Simulation summary

PBEsol predicts that PbSi7 [#156] has a DOS within ~0.2 eV of E_F of 0.177 states/eV per atom. r²SCAN+rVV10 gives BaIrNiAu [#160] (at the lattice parameters of BaIrNiCu) a DOS within ~0.2 eV of E_F of 0.570 states/eV per atom and an average Fermi velocity of 3.375 10⁵ m/s. MS-PBEl gives ZrNb2W [#123] a DOS within ~0.2 eV of E_F of 1.273 states/eV per atom and an average Fermi velocity of 4.273 10⁵ m/s. SCAN+rVV10 gives HfPdGe [P-6m2] a DOS within ~0.2 eV of E_F of 0.326 states/eV per atom and an average Fermi velocity of 6.268 10⁵ m/s.